First-principles data

AlCaCu (P6̄m2, #187) by GGA-PBEsol => Drude plasma energy (along c) 5.821 eV, resistivity times mean free path, ρλ (mean over directions) 9.583 10⁻¹⁶ Ω m², resistivity times mean free path, ρλ (in the basal plane) 8.942 10⁻¹⁶ Ω m², resistivity times mean free path, ρλ (along c) 11.19 10⁻¹⁶ Ω m², energy relative to the P-62m structure 70.33 meV/atom, Poisson's ratio (Hill average) 0.311